rocksalt TmS; LDA (remark: doubtful: the average over energy may be far from the value at the Fermi level itself, and can even change the other way); N(E) within ~0.2 eV of E_F: 7.119 states/eV per atom
(1 1 0)-oriented double perovskite CaHe2ZrF6 surface, 9.0-Å-thick slab; HSE06; average nearest-neighbor distance: 2.246 Å; separation of the film's two opposite outermost atomic planes: 9.258 Å; minimum interatomic distance: 1.914 Å
MgF2, slab cut parallel to the (110) plane, about 10 Å thick, with bromine in place of the outermost fluorine; TASK; EA: 1.13 eV
monoclinic ordered NiRuCo2Si1.5Ge0.5 (space group Pm); r²SCAN; mass density: 8.537 g/cm³; average nearest-neighbor distance: 2.347 Å; a-axis lattice constant: 5.090 Å; unit-cell edge length b: 3.785 Å; cell length c: 7.191 Å; lattice angle β of the conventional cell: 90.99 °
rhombohedral BaAu2Sn (space group R-3m), point defect Cd_Au, substituted fraction x = 1/16; r²SCAN; N(E) within ~0.4 eV of E_F: 0.406 states/eV per atom
trigonal Zr3Pt2AuAl3 (space group P31m), point defect Va_Au^{0}, supercell of 54 atoms; HISS; N(E) within ~0.4 eV of E_F: 0.406 states/eV per atom
Ag4Cu, slab cut parallel to the (001) plane, ~11 Å slab cut parallel to the {103} planes of the tetragonal parent structure; PBEsol; N(E) within ~0.2 eV of E_F: 0.301 states/eV per atom
La2Pd (space group R-3m); PBEsol; N(E) within ~0.4 eV of E_F: 1.213 states/eV per atom
trigonal Sr3Al3SiGeNbO14 (space group P3); HSE06+BSE; binding energy E_b of the lowest-energy direct exciton: 1.704 eV; lowest dipole-allowed exciton energy: 3.962 eV; reflectance at 589 nm: 9.456 %; refractive index at 589 nm: 1.888
monoclinic Li5PbNb2O8 (space group P2), middle dopant pair; rVV10; calculated maximum bandgap in the neighbourhood of the Fermi energy: 1.921 eV; calculated energy separation between the highest filled and lowest empty states: 0.000 eV
Ti2Pt9In (space group P4/mmm), neutral Pt vacancy (site 4 of 4), 24-atom cell, from the pure elements; optB88-vdW (remark: doubtful: it includes the strain energy of another functional's geometry); formation energy E_f: 1.21 eV
monoclinic In5S7 (space group C2/m), point defect Se_S (site 3 of 4), substituted fraction x = 1/21; PBEsol; substitutional energy: 0.19 eV
(11-20)-oriented hexagonal Mo2CSi surface (space group P-6m2), 7.4-Å-thick slab; PBEsol; E_vac − E_F: 4.25 eV
orthorhombic Ag2La4HgSn (space group Pmmm), point defect Cd_Ag (site 2 of 2), 25% Cd-doped; r²SCAN; a-axis lattice constant: 3.888 Å; unit-cell edge length b: 7.727 Å; cell length c: 7.843 Å; average of the 8 shortest interatomic distances from the doping site: 3.383 Å; volumetric strain based on volume per atom: 1.400 %
triclinic K2AsHF6 (space group P1); HSE06; a-axis lattice constant: 4.839 Å; unit-cell edge length b: 6.445 Å; cell length c: 6.988 Å
(0 0 1)-oriented monoclinic RbSmC2O6 surface (space group C2/c), 10.0-Å-thick slab; PBEsol; E_vac − E_F: 5.40 eV